Calculated properties

Within r2SCAN+SOC, AsSb2Se4 (R-3m, No. 166) (remark: doubtful: it includes the strain energy of another functional's geometry) is found to have an enthalpy of formation of -0.09 eV per atom.

TiMnIrGe (F-43m) was studied in DFT-LDA, where its V/N equals 12.8 Å^3/atom.

Within revTPSS, Ga5FeTa (P4/mmm, No. 123) is found to have a density of states within about 0.2 eV of the Fermi energy of 0.511 states/eV per atom.

Within DFT (PBEsol), Pd2CeCaAs2 (Pmma, No. 51) is found to have a unit-cell edge length a of 7.629 angstrom, a unit-cell parameter b of 4.304 angstrom, a unit cell dimension c of 7.405 angstrom, a calculated density of 7.415 g/cm3, a mean nearest-neighbor separation of 2.680 angstrom and a shortest Pd–neighbor distance in the first coordination shell of 2.458 angstrom.